Computed values

Calculations on a film of Au(100) [Fm-3m] on RbCaF3(100) [Pm-3m] with r²SCAN+rVV10 yield a shortest interfacial contact distance of 2.62 Å and an interface dipole of 1.00 eV.
Calculations on a film of Al(100) [Fm-3m] on TaB2(10-11) [P6/mmm] with r²SCAN+rVV10 yield an ideal work of separation (W_sep) of 2.40 J m⁻², a shortest interfacial contact distance of 2.16 Å and a V_CPD of -0.00972 eV.
With r²SCAN+rVV10 with HSE06 band edges, we obtain for C2/m Ni3Sn4(100) on Pnma Ca2Sn(001) (remark: this method failed a lab check: a barrier's change between two metals on one substrate) an Ec − EF at the interface of 0.539 eV and an EF − Ev at the interface of -0.160 eV.
Calculations on amorphous La0.9Hf0.1O1.55/4H-SiC with r²SCAN with hybrid band edges (remark: a learned potential made the glass) yield a ΔEv (4H-SiC relative to La0.9Hf0.1O1.55) of 1.89 eV.
Calculations on a film of Y2Ti2O7(110) [Fd-3m] on GaSb(110) [F-43m] with r²SCAN+rVV10 yield a shortest interfacial contact distance of 1.95 Å.
Calculations on AlAs0.8125Sb0.1875/GaAs0.9375Sb0.0625 on GaAs0.9375Sb0.0625(001) with HSE06 + SOC yield a ΔEc (GaAs0.9375Sb0.0625 relative to AlAs0.8125Sb0.1875) of -0.183 eV, a ΔEv (AlAs0.8125Sb0.1875 relative to GaAs0.9375Sb0.0625) of -0.300 eV, a calculated bandgap of AlAs0.8125Sb0.1875 of 1.59 eV and a calculated bandgap of GaAs0.9375Sb0.0625 of 1.11 eV.
With an estimate of the branch point (r²SCAN), we obtain for chalcopyrite SnMgP2 an EBP − E_VBM of 0.70 eV.
Calculations on GaSb/GaSb0.75As0.25, (001) orientation, at the in-plane lattice constant of GaSb with HSE06 + SOC yield a ΔEc (GaSb0.75As0.25 relative to GaSb) of -0.292 eV, a ΔEv (GaSb relative to GaSb0.75As0.25) of 0.0281 eV, a calculated bandgap of GaSb of 0.589 eV and a calculated bandgap of GaSb0.75As0.25 of 0.325 eV.
With r²SCAN+rVV10, we obtain for P63/mmc AuSn(10-10) on R-3m B6O(10-11) a shortest interfacial contact distance of 2.17 Å and an interface dipole of -1.43 eV.
With r²SCAN+rVV10 with HSE06 band edges, we obtain for Cu2ZnGeSe4(001) [I-42m]/GaAs(100) [F-43m] a ΔEv (Cu2ZnGeSe4 relative to GaAs) of -0.820 eV and a ΔEc (Cu2ZnGeSe4 relative to GaAs) of -1.33 eV.
With r²SCAN+rVV10 with HSE06 band edges, we obtain for P-3m1 Ta2C(0001) on Imma Zn2SnO4(101) [spinel (111)] (remark: this method failed a lab check: a barrier's change between two metals on one substrate) an Ec − EF at the interface of -0.484 eV and an EF − Ev at the interface of 3.30 eV.
With r²SCAN+rVV10, we obtain for a film of PdCoO2(0001) [R-3m] on LaRhO3(110) [Pnma] a shortest interfacial contact distance of 2.04 Å and an interface dipole of 1.20 eV.
Calculations on a film of BeSiN2(010) [Pna21] on GaN(10-10) [P63mc] with r²SCAN+rVV10 yield an ideal work of separation (W_sep) of 2.24 J m⁻², a shortest interfacial contact distance of 1.81 Å and an interface dipole of 0.459 eV.
With r²SCAN+rVV10 with HSE06 band edges, we obtain for ZnTe(110) [F-43m]/CaPtO3(110) [Cmcm] a ΔEv (ZnTe relative to CaPtO3) of 0.449 eV and a ΔEc (ZnTe relative to CaPtO3) of -0.626 eV.
With r²SCAN+rVV10, we obtain for a film of HoRh(100) [Pm-3m] on ZrMo2(100) [Fd-3m] an ideal work of separation (W_sep) of 4.72 J m⁻², a shortest interfacial contact distance of 2.47 Å and a V_CPD of 0.587 eV.
Calculations on Pt3Sn(111) on SnO2(100) (rutile structure) with r²SCAN+rVV10 with HSE06 band edges yield an Ec − EF at the interface of 0.286 eV.
Calculations on F-43m SiC(110) on P21/m TiS3(001) with r²SCAN+rVV10 with HSE06 band edges yield a ΔEv (SiC relative to TiS3) of -0.854 eV and a ΔEc (SiC relative to TiS3) of 0.283 eV.
With r2SCAN meta-GGA, we obtain for the amorphous ZrO2/TaY interface (remark: a learned potential made the glass) a work function Φ of the detached electrode of 3.06 eV and a rigid work of separation of 4.17 J m⁻².
With r²SCAN+rVV10 with HSE06 band edges, we obtain for Ba2ZrO4(001) [I4/mmm] with a Tb(10-10) [P63/mmc] overlayer (remark: this method failed a lab check: a barrier's change between two metals on one substrate; 4f levels left out) an Ec − EF at the interface of 0.261 eV and an EF − Ev at the interface of 4.35 eV.
With r²SCAN+rVV10, we obtain for a film of Al(111) [Fm-3m] on SrV2O6(001) [Pnma] a shortest interfacial contact distance of 1.78 Å and an interface dipole of -0.522 eV.
With r²SCAN with HSE06 band edges, we obtain for the amorphous Al2O3/Tc3Si interface (remark: a learned potential made the glass; doubtful) an EF − Ev at the interface of 4.09 eV.
With r²SCAN+rVV10 with HSE06 band edges, we obtain for K3Sb(10-11) [P63/mmc]/Al5C3N(0001) [P63/mmc], fit 2 a ΔEv (K3Sb relative to Al5C3N) of 1.26 eV and a ΔEc (K3Sb relative to Al5C3N) of -0.168 eV.
With r²SCAN+rVV10, we obtain for a film of AlInP2(100) [P-4m2] [zincblende (110)] on SrTiO3(110) [Pm-3m] an ideal work of separation (W_sep) of 1.70 J m⁻², a shortest interfacial contact distance of 1.82 Å and an interface dipole of 1.83 eV.
With r²SCAN+rVV10, we obtain for Fd-3m LuIr2(110) on F-43m InP(110) (remark: this method failed a lab check: work of separation) an ideal work of separation (W_sep) of 2.74 J m⁻².
Calculations on a film of In(110) [I4/mmm] on TiSi(110) [Pnma], fit 3 with r²SCAN+rVV10 yield an ideal work of separation (W_sep) of 1.68 J m⁻², a shortest interfacial contact distance of 2.76 Å and a V_CPD of -0.257 eV.
Calculations on NiSi on Ge(111) with r2SCAN meta-GGA yield a specific interface energy γi of 0.978 J m⁻².
With r2SCAN meta-GGA, we obtain for the Ga2Ca2Se2S3(1 0 0) surface (space group Pbca) a γ_surf of 0.4 J m⁻².
With r²SCAN+rVV10 with HSE06 band edges, we obtain for Cmcm CrB(010) on Pmn21 Te2SO7(010), fit 2 (remark: this method failed a lab check: a barrier's change between two metals on one substrate) an Ec − EF at the interface of 4.18 eV and an EF − Ev at the interface of 0.650 eV.
With r²SCAN+rVV10 with HSE06 band edges, we obtain for LaLuO3(100) [Pnma]/NaYS2(10-14) [R-3m], fit 2 a ΔEv (LaLuO3 relative to NaYS2) of -1.19 eV and a ΔEc (LaLuO3 relative to NaYS2) of 2.18 eV.
With r²SCAN+rVV10, we obtain for P-3m1 CaMg2N2(0001) on C2/c Nb2O5(001) an ideal work of separation (W_sep) of 1.38 J m⁻², a shortest interfacial contact distance of 1.85 Å and an interface dipole of -2.01 eV.
Calculations on a film of Au(111) [Fm-3m] on CuI(111)A [F-43m], fit 3 with r²SCAN+rVV10 yield a shortest interfacial contact distance of 2.61 Å and an interface dipole of 0.585 eV.
With r²SCAN+rVV10 with HSE06 band edges, we obtain for a bilayer with WSeTe on top of PbI2 (remark: this method failed a lab check: barrier for holes) a ΔEv (PbI2 relative to WSeTe) of -2.13 eV.